Q: What does r²SCAN give for LaAc₃Al₄O₁₂ [No. 166]?
A: The electric field gradient Vzz at La is -2.12 ×10²¹ V/m², the asymmetry parameter η of the La EFG tensor is 0.00, the La NQCC (absolute value) is 10.6 MHz and the La NQR frequency ν_NQR (highest line) is 2.27 MHz.

Q: What does r²SCAN give for Ca2MgTeO6 [P21/c]?
A: The electric field gradient Vzz at Ca is -2.35 ×10²¹ V/m², the asymmetry parameter η of the Ca EFG tensor is 0.23, the Ca NQCC (absolute value) is 2.32 MHz, the Ca NQR frequency ν_NQR (highest line) is 0.493 MHz, the electric field gradient Vzz at Mg is -0.21 ×10²¹ V/m² and the asymmetry parameter η of the Mg EFG tensor is 0.60.